Simulation summary

alpha-KrF2, at 6 GPa / HSE06+D3 / min. optical phonon freq. at Γ (imag. as negative): 200.2 cm^-1
monoclinic LuTaS4 (C2/c) / DFT (r2SCAN) / formation energy: -1.53 eV/atom
MoRhNi (P63/mmc), on the lattice of TaRhNi / TASK / magnetic moment: 0.37 μB/atom
hexagonal ZrZn2 (P-62m) / hybrid DFT (HSE06) (remark: doubtful: the average over energy may be far from the value at the Fermi level itself, and can even change the other way) / electronic density of states near the Fermi level (within about 0.2 eV): 0.208 states/eV per atom